DFT results

## rhombohedral GeSb₂Se₄ (space group R3m)
the study of doping limits (r²SCAN+rVV10, against HSE06's band edges) results
E_CBM − E_pin for n-type doping: 0.482 eV
VBM-referenced Fermi energy at the hole-doping limit: 0.07 eV

## Na2Zn(PO4)(OH) (space group P21/c)
the study of doping limits (r²SCAN, against HSE06's band edges) results
E_CBM − E_pin for n-type doping: 1.60 eV
VBM-referenced Fermi energy at the hole-doping limit: 1.79 eV